{"formula": "Mg₃Sb₄ScTi", "sg": "R3m", "xc": "r2SCAN+rVV10", "formation energy [eV per atom]": -0.52}
{"formula": "ScIn2N3", "sg": "P-3m1", "xc": "r²SCAN", "density [g/cm³]": 7.18, "energy above competing phases [meV/atom]": 129, "cohesive energy [eV/atom]": 4.53}
{"formula": "Au₈CsRb₇", "sg": "R3̄m", "xc": "HSE06", "computed band gap with spin-orbit coupling [eV]": 2.54}
{"formula": "MgInN", "sg": "R-3m", "xc": "r²SCAN", "density [g/cm³]": 4.70, "energy above competing phases [meV/atom]": 293, "cohesive energy [eV/atom]": 3.21}
{"formula": "MoNi₂Si₂", "sg": "C2/c", "xc": "r²SCAN", "formation energy [eV per atom]": -0.39}
{"formula": "GaLiS₂", "sg": "I4̄2d", "xc": "r2SCANh", "net magnetic moment [μB per atom]": 0.00}
{"formula": "CrF₈V", "sg": "P2₁/c", "xc": "r2SCAN+U", "formation energy [eV per atom]": -2.88}
{"formula": "CO₃Ti", "sg": "Cmmm", "xc": "r2SCAN+U+rVV10", "largest atomic moment [μB]": 0.45, "magnetisation [T]": 0.00, "size of the spin polarisation at Fermi level [%]": 0.00, "lead of parallel spins over the best other order [meV per magnetic atom]": -34}
{"formula": "Ag₂MoPtTe₆", "sg": "P3", "xc": "r2SCAN+rVV10", "density [g/cm³]": 8.20, "energy above competing phases [meV/atom]": 38, "cohesive energy [eV/atom]": 3.56, "states at Fermi level [per eV per atom]": 0.34}
{"formula": "AgCuF₃", "sg": "Pnma", "xc": "r2SCAN+rVV10", "largest atomic moment [μB]": 0.74, "magnetisation [T]": 0.00, "lead of parallel spins over the best other order [meV per magnetic atom]": -32.7}
{"formula": "B₇Cl₆CoMnMo₄N₇NiS₇Se", "sg": "P3", "xc": "r2SCAN+rVV10", "density [g/cm³]": 3.69, "energy above competing phases [meV/atom]": 30, "cohesive energy [eV/atom]": 5.40}
{"formula": "BaCNi", "sg": "P2₁/m", "xc": "r²SCAN", "remark": "the magnetic order is undecided", "largest atomic moment [μB]": 0.05, "magnetisation [T]": 0.03, "size of the spin polarisation at Fermi level [%]": 6}